Calculated properties

alpha-aluminum phosphate (+1.5% uniaxial strain along [11-20]) was studied in DFT-LDA (remark: doubtful), where its hole mass (harmonic mean over directions) equals 4.194 m_e.

the indium gallium phosphide InGa2P3 [I-4m2] was studied in r2SCAN+D3(BJ), where its hole mass (harmonic mean over directions) equals 0.218 m_e.

Within DFT (PBEsol), ordered Mg0.5Zn0.5S0.75Se0.25 [P3m1] is found to have a hole mass (harmonic mean over directions) of 0.595 m_e.

ZrGe3O8 [C222] (on the lattice of ZrTi3O8) was studied in DFT (PBE) (remark: doubtful), where its hole mass (harmonic mean over directions) equals 3.625 m_e.

ordered Hf0.25Zr0.75O2 [Pmm2] (+3% biaxial strain in the (001) plane) was studied in DFT (PBE) (remark: doubtful), where its hole mass (harmonic mean over directions) equals 1.413 m_e and its energy relative to the unstrained cell equals 32.97 meV/atom.

ordered PbS0.6Te0.4 [R-3m] (+0.8% biaxial strain in the (0001) plane) was studied in DFT (PBEsol), where its hole mass (harmonic mean over directions) equals 0.117 m_e, its energy relative to the unstrained cell equals 0.799 meV/atom and its mean in-plane stress, positive in tension equals 0.578 GPa.

sodium magnesium fluoride [Pm-3m] was studied in r2SCAN meta-GGA (remark: doubtful), where its hole mass (harmonic mean over directions) equals 2.601 m_e.

NaOH [Pbcm] (+1.5% biaxial strain in the (010) plane, other dimensions held) was studied in DFT (PBEsol) (remark: doubtful), where its hole mass (harmonic mean over directions) equals 1.358 m_e.